Crystal, Space group, Method, Result
tetragonal La2Rh4PdSn3, "P-4m2, tetragonal", r²SCAN, electric field gradient (EFG) Vzz at lanthanum nuclei -5.38 ×10²¹ V/m²; EFG asymmetry parameter η at the La site 0.99; magnitude of e²qQ/h at the La site 26.8 MHz; highest-frequency La NQR line 5.14 MHz; electric field gradient (EFG) Vzz at palladium nuclei -3.10 ×10²¹ V/m²; EFG asymmetry parameter η at the Pd site 0.00
Sc3Hf2ZrN6, C2/m, r²SCAN, electric field gradient (EFG) Vzz at hafnium nuclei -0.54 ×10²¹ V/m²; EFG asymmetry parameter η at the Hf site 0.64; magnitude of e²qQ/h at the Hf site 44.2 MHz; highest-frequency Hf NQR line 9.06 MHz; electric field gradient (EFG) Vzz at zirconium nuclei 0.37 ×10²¹ V/m²; EFG asymmetry parameter η at the Zr site 0.13
K4NaCe3O8, R-3m, r2SCAN+U, electric field gradient (EFG) Vzz at sodium nuclei 0.94 ×10²¹ V/m²; EFG asymmetry parameter η at the Na site 0.00; magnitude of e²qQ/h at the Na site 2.37 MHz; highest-frequency Na NQR line 1.19 MHz
orthorhombic BaLuCuSe2S, "Cmcm, orthorhombic", r²SCAN, electric field gradient (EFG) Vzz at selenium nuclei 7.38 ×10²¹ V/m²; EFG asymmetry parameter η at the Se site 0.04; electric field gradient (EFG) Vzz at sulfur nuclei 4.19 ×10²¹ V/m²; EFG asymmetry parameter η at the S site 0.53; magnitude of e²qQ/h at the S site 7.04 MHz; highest-frequency S NQR line 3.68 MHz
K2Sb2TeSe3, P1, r2SCAN+rVV10, electric field gradient (EFG) Vzz at tellurium nuclei 43.4 ×10²¹ V/m²; EFG asymmetry parameter η at the Te site 0.95
orthorhombic Sr4AlSi3, "Pmm2, orthorhombic", r²SCAN, electric field gradient (EFG) Vzz at aluminum nuclei -0.66 ×10²¹ V/m²; EFG asymmetry parameter η at the Al site 0.56; magnitude of e²qQ/h at the Al site 2.33 MHz; highest-frequency Al NQR line 0.664 MHz
orthorhombic La3Al3Sn2, "Cmcm, orthorhombic", r²SCAN, electric field gradient (EFG) Vzz at tin nuclei -9.73 ×10²¹ V/m²; EFG asymmetry parameter η at the Sn site 0.60
monoclinic NbCl5, "P2_1/c, monoclinic", r2SCAN+rVV10, electric field gradient (EFG) Vzz at niobium nuclei -9.33 ×10²¹ V/m²; EFG asymmetry parameter η at the Nb site 0.39; magnitude of e²qQ/h at the Nb site 72.2 MHz; highest-frequency Nb NQR line 11.9 MHz